Compound, Symmetry, System, Functional, Remark, Electron effective mass m* [m0], lab value
SnSiO4, P21, on the lattice of GeSiO4, optB86b-vdW, -, 0.51, -
CsLuS2O8, C2/m, +1.5% biaxial strain in the (100) plane, PBE+D3(BJ), -, 0.56, -
O6Si2Zr, C222, -, r²SCAN, -, 0.60, -
HfLi2NiS4, P2/m, -, rSCAN, doubtful: the gap is so narrow that the bands may be inverted, 0.40, -
AgAl5Se8, F-43m, "-4.5% biaxial strain in the (001) plane, other dimensions held", GGA-PBE, -, 0.14, -
titania (TiO2), P3121, "+1% uniaxial strain along [11-20], other dimensions held", PBE+U, -, 1.43, "unstrained TiO2 (anatase, I41/amd): electron mass = 1 m_e (approximate)"
HfPtS2Se2, P2/m, -, LDA, doubtful, 0.44, -
GeSi2N4, R3m, -, AM05, -, 0.37, -